{"formula": "rutile TiO2 with 2 Al_Ti and 1 V_O per 16-f.u. cell", "case": "(100) film, biaxial strain ε = -1%, minimum-energy configuration among those sampled, Cm space group", "xc": "DFT-PBEsol", "remark": "not checked against measurements; the rutile cell can't hold a distortion that may lower it", "frequency of the lowest optical mode at Γ in the 47-atom cell without LO-TO splitting [cm⁻¹]": 28, "highest optical phonon frequency at q = 0 (47-atom cell, no non-analytical correction) [cm⁻¹]": 890}
{"formula": "Ge dangling bond with two Ge and one O back bonds near the Ge(001)/Al2O3 interface", "case": "0.3 Å into the Ge from interface 2, the lower (001) face of Ge against Al2O3, total charge 0, reaction: Ge• + H2 → Ge-H + H", "xc": "r2SCAN+rVV10", "remark": "one path at one site in one model; the released atom ends up bonded, not free; an end point may not be fully relaxed; more than one step, with one saddle converged; not checked against measurements", "E_TS relative to neutral DB + H2(g) [eV]": 1.12}
{"formula": "O2* → 2 O* on Ru(10-15)", "xc": "r2SCAN+rVV10//rev-vdW-DF2", "remark": "not checked against measurements", "reaction energy E_rxn, non-interacting separate adsorbates [eV]": -3.83}
{"formula": "aqueous Si–C bond cleavage by H2O, assisted by NH3, in the low-k organosilicate model cluster Si(OH)3-CH3", "case": "associative pathway, 3 additional explicit waters, etchant concentration 1 mol/L", "xc": "LC-ωPBE-D3(BJ)/SMD//B3LYP-D4", "remark": "this method missed its lab check", "Gibbs free energy barrier at 25 °C (largest rise from the reactants or any preceding minimum) [kJ mol⁻¹]": 172.9, "log10 of the Eyring rate constant per bond (s⁻¹) at 25 °C and 1 M etchant": -17.5}
{"formula": "gaseous GeHMe2Cl⁺", "case": "doublet, cation of: chlorodimethylgermane", "xc": "ωB97X-D3(BJ)", "widest angle at germanium between Ge–C and Ge–Cl bonds [°]": 116, "minimum C-Ge-H angle [°]": 97, "widest angle at germanium between Ge–C and Ge–H bonds [°]": 125, "∠Cl–Ge–H [°]": 113}
{"formula": "gas-phase dissociative ionization e⁻ + (CH2SiH3)2 → CH2SiH3⁺ (rearranged) + CH2SiH3 + 2 e⁻", "case": "parent molecule: 1,4-disilabutane", "xc": "B2GP-PLYP-D3(BJ)//ωB97X-D3(BJ)", "remark": "not checked against measurements", "0 K thermochemical threshold energy [eV]": 10.36}
{"formula": "a-SiBCN containing 8 at.% H (Si28B24N54C8H10 cell)", "case": "one Kr atom", "xc": "transition-state theory on rev-vdW-DF2 on r2SCAN+rVV10 geometries", "remark": "not checked against measurements; the glass is a bond-switching model; may hold only below about 10^5 Pa; uncertain by an order of magnitude or more; a real film may be far more permeable", "log10 of the permeability coefficient in mol/(m·s·Pa) at infinite dilution and 25 °C, median over 5 simulation cells": -53.5}
{"formula": "AlN in the flat-layer P6_3/mmc-type hexagonal structure (planarity imposed), with Ca on 25% and Zr on 25% of cation sites", "case": "0 GPa, Al24Ca12Zr12N48 quasirandom supercell, single configuration", "xc": "DFT (LDA)", "remark": "not checked against measurements", "unit-cell parameter a [Å]": 3.559, "lattice constant c [Å]": 4.449}
{"formula": "the gas-phase dissociative ionization e⁻ + ZrCl3(OMe) → ZrCl3 + OCH3⁺ (rearranged) + 2 e⁻", "xc": "CCSD(T)//ωB97X-D3(BJ)", "remark": "not checked against measurements", "0 K thermochemical threshold energy [eV]": 12.26}
{"formula": "amorphous InGaZnO4", "case": "In atom (with a share of the trapped electrons; neighbours O at 2.14, 2.17, 2.18 and 2.23 Å; nearest metal In at 2.70 Å; 1.75 Å from the defect) at an O vacancy (charge 0; the missing O was bonded to 2 In and 1 Zn; nearest metals In at 1.8 Å, In at 1.8 Å, Zn at 2.9 Å, Zn at 3.4 Å and Ga at 3.6 Å)", "xc": "DFT (r2SCAN)", "remark": "such values missed their lab check, which had only other elements; a learned potential made the glass", "quadrupole coupling constant C_Q of ¹¹⁵In [MHz]": -153, "asymmetry parameter η of the electric field gradient tensor": 0.51}
{"formula": "amorphous In-Zn-O with In:Zn = 1:2", "case": "Zn atom (neighbours O at 1.88, 2.00 and 2.01 Å; H at 1.65 Å; nearest metal Zn at 2.70 Å; 1.65 Å from the defect) at interstitial H (charge -1; as H on metal; nearest metals Zn at 1.6 Å, In at 1.9 Å, Zn at 2.7 Å, Zn at 2.8 Å and Zn at 2.8 Å)", "xc": "DFT (r2SCAN)", "remark": "such values missed their lab check; a learned potential made the glass; the structure isn't a minimum in HSE06; usually not the lowest form at this charge", "⁶⁷Zn quadrupolar coupling constant C_Q [MHz]": -19.8, "asymmetry parameter η of the electric field gradient tensor": 0.50}
{"formula": "orthorhombic Hf0.5Zr0.5O2(100) on amorphous Al2O3", "case": "O atom (bonded to 2 Hf at 2.07 to 2.15 Å and 1 Zr at 2.10 Å; 2.1 Å into the orthorhombic Hf0.5Zr0.5O2 from the interface) in a stack", "xc": "HSE06 ΔSCF", "remark": "atoms' shifts narrowly missed their lab check; one small model of the interface; the alloy is an ordered stand-in", "ΔE_B(O 1s) relative to the average in the orthorhombic Hf0.5Zr0.5O2 interior [eV]": -0.29}
{"formula": "SiH3(NMe2) adsorbed on β-Si3N4(0001) with 6.0 OH and 6.0 NH per nm²", "case": "adsorbed without dissociation, 0.67/nm²", "xc": "rev-vdW-DF2//r2SCAN+rVV10", "remark": "not checked against measurements; the surface is metastable, as it has a lower form", "binding energy to the surface (negative if bound) [eV]": -0.68}
{"formula": "SiH3Cl adsorbed on the Ir(111)(2×2)-O surface with O in fcc hollows at 1/4 ML", "case": "coverage 0.98 per nm², reacted: split into SiCl (on Ir and O), 2 × H (on Ir) and OH (with O from the surface, unbound), 3 Si-H bonds opened", "xc": "RPBE", "remark": "not checked against measurements; other products may be lower", "reactive adsorption energy E_ads vs. gas-phase adsorbate (more negative = stronger binding) [eV]": -3.31}
{"formula": "amorphous SiO2 with 4.1 OH per nm²", "case": "reaction O-H* + HfCl4 → O-HfCl3* + HCl at a full inhibitor layer of butanoic acid (bound by nPrCOOH + OH* → C4H7O2* + H2O; 3.4 per nm²), 1.45 nm² cell", "xc": "ωB97M-V//r2SCAN+rVV10", "remark": "not checked against measurements; one patch of a glass that a learned potential made; the slab has a lower form", "adsorbed-product state energy with respect to the isolated reactants [eV]": -0.90, "overall reaction energy, separated reactants to separated products [eV]": -0.28}
{"formula": "La-doped wurtzite Al0.67Sc0.33N with La on 16.7% of cation sites", "case": "(0001) layer under equibiaxial strain of +3%, one Al24Sc16La8N48 special quasi-random cell, domain-wall-free polarity inversion through the h-BN-like layered structure", "xc": "r2SCAN+rVV10", "mean anion displacement relative to the cations [Å]": 0.828, "effective anion charge averaged over the switching path [e]": -3.11}